Computed values

compound & space group & case & theory & remark & lowest principal elastic dipole moment at charge +1 and EF = Ev (positive sign: defect expands the lattice) [eV] & intermediate principal double-force moment of the defect (elastic dipole, positive = expansive), charge +1, Fermi level at the top of the valence band [eV] & largest eigenvalue of the defect force-dipole tensor at charge +1, with the Fermi level at the valence band edge (positive when the defect expands the lattice) [eV] \\
\hline
wurtzite AlN & P63mc & Se on N's site, in its lowest form at each charge & r2SCAN & not checked against measurements & 18.2 & 18.2 & 25.3 \\